1. hexagonal-diamond germanium in P6₃/mmc, no. 194, -1.2% biaxial strain in the (11-20) plane: DFT-PBEsol computed bandgap 0.00 eV
2. La₂IrRh in Fm-3m, no. 225: DFT-HSE06 computed bandgap 0.00 eV
3. hexagonal yttrium oxide in P-3m1, no. 164: evGW@r²SCAN computed bandgap 6.61 eV; vs experimental value: Y2O3 (Ia-3): band gap 5.6 eV (approximate value)
4. Ru4Ni2Al5Ga in I4/mmm: DFT-PBEsol computed bandgap 0.00 eV